Simulation summary

Q: What does PBEsol on HSE06 bands with spin–orbit coupling give for scandium oxysulfide (space group P-3m1) (+1.5% biaxial strain in the (0001) plane)?
A: The electron mobility at 300 K (mean over directions) is 56.99 cm²/(V s), the electron mobility at 300 K (in the strained plane, on average) is 62.35 cm²/(V s), the electron mobility at 300 K (normal to the strained plane) is 46.27 cm²/(V s), the hole mobility at 300 K (mean over directions) is 22.81 cm²/(V s), the hole mobility at 300 K (in the strained plane, on average) is 32.85 cm²/(V s) and the hole mobility at 300 K (normal to the strained plane) is 2.737 cm²/(V s).

Task: estimate the DFT-PBEsol result for FeCo4Mn (space group P3m1).
Answer: volume 10.2 Å³ per atom